Calculated properties

Q: What does r²SCAN give for a Ti substitutional on In in cubic indium sesquioxide (charge state +1, at the In site coordinated by 6 O at 2.13–2.23 Å) (remark: such values missed their lab check, which had only other elements)?
A: The initial-state In 3d core-level binding energy shift relative to the pristine crystal, averaged over 4 atoms at 3.4 Å from the defect center (lower value of 2 inequivalent site types at that distance) is 0.36 eV, the mean In 3d BE shift vs. defect-free bulk in the initial-state approximation (2 atoms 3.4 Å from the defect centre, higher-valued of 2 groups at this distance) is 0.42 eV and the In 3d ΔBE (initial state, defective minus perfect crystal, 4-atom average at 3.8 Å from the defect center) is 0.38 eV.

Task: estimate the r²SCAN result for a W substitutional on In in indium gallium zinc oxide in P2/m (row-type Ga/Zn order, net charge +3, at the In position surrounded by 6 O between 2.15 and 2.21 Å away) (remark: such values missed their lab check, which had only other elements).
Answer: indium 3d initial-state core-level shift (CLS) in binding energy with respect to the pristine crystal, for the one atom with the lower value among 2 inequivalent types 3.3 Å from the center of the defect 0.97 eV, In 3d BE(defective) − BE(pristine), initial state only, single atom, higher-valued of 2 kinds of site at 3.3 Å from the defect centre 1.12 eV, initial-state In 3d core-level binding energy shift relative to the pristine crystal, averaged over 2 atoms at 3.4 Å from the defect center (lower value of 2 inequivalent site types at that distance) 1.06 eV, In 3d BE(defective) − BE(pristine), initial state only, single atom, higher-valued of 2 kinds of site at 3.4 Å from the defect centre 1.29 eV, initial-state In 3d core-level binding energy shift relative to the pristine crystal for an atom 3.5 Å from the defect center 1.18 eV and initial-state Zn 2p core-level binding energy shift relative to the pristine crystal for an atom 3.6 Å from the defect center 0.87 eV